Simulation summary

Task: estimate the r2SCAN+rVV10 result for NaCaRhCl6 in P-31c.
Answer: V_zz(Na) -0.063 ×10²¹ V/m², η_Q(Na) 0.00, size of the Na NMR quadrupolar coupling C_Q 0.157 MHz, highest pure quadrupole resonance frequency of sodium 0.079 MHz, V_zz(Ca) 1.45 ×10²¹ V/m² and η_Q(Ca) 0.00

Task: estimate the r²SCAN result for LaAg2F11 in Ibam.
Answer: band gap E_g neglecting spin-orbit coupling (r2SCAN) 0.59 eV

Q: What does r²SCAN give for NiIr in Pmmn?
A: The bulk modulus B_0 is 274 GPa.

Q: What does r2SCAN+rVV10 give for SrLaAuSe3 in Pnma?
A: The energy above the convex hull is 68 meV per atom, the cohesive energy E_c is 4.76 eV per atom, the density ρ is 6.80 g cm⁻³ and the ΔH_f (incl. SOC) is -1.746 eV per atom.

Q: What does r²SCAN give for Ta2Ru3Ga in P4/mmm?
A: The heat of formation is -0.49 eV per atom.

Task: estimate the r²SCAN result for Sr2InSn3 in Cm.
Answer: ρλ product along the least favorable axis 30.4 ×10⁻¹⁶ Ω m²

Task: estimate the r²SCAN result for LaAu2Sb in Pmmn.
Answer: DOS at E_F 0.36 per eV per atom

Q: What does r2SCAN+U give for AgCu2F4 in C2/c?
A: The ⟨V_Bader⟩(Ag) is 17.9 Å3, the ⟨V_Bader⟩(Cu) is 10.8 Å3 and the ⟨V_Bader⟩(F) is 11.8 Å3.

Q: What does r²SCAN give for the 121Sb Mössbauer effect in Ru6Cu3Sb8 in P-3m1?
A: The site-averaged isomer shift δ_IS (rel. to InSb) is 0.71 mm/s.

Q: What does r²SCAN give for Ba2SrGa2 in Immm?
A: The size of the Sr NMR quadrupolar coupling C_Q is 66.1 MHz, the highest pure quadrupole resonance frequency of strontium is 10.8 MHz, the V_zz(Ga) is 9.32 ×10²¹ V/m², the η_Q(Ga) is 0.37, the size of the Ga NMR quadrupolar coupling C_Q is 38.5 MHz and the highest pure quadrupole resonance frequency of gallium is 19.7 MHz.

Q: What does r²SCAN give for Pd5Sb2 in C2/m?
A: The C_abs/V of a small sphere in water (400–700 nm) is 22 μm²/μm³ and the C_abs/V of a small sphere in water (700–1350 nm) is 5.9 μm²/μm³.

Task: estimate the HSE result for NaGaTeSe in Cc.
Answer: calculated bandgap energy 2.59 eV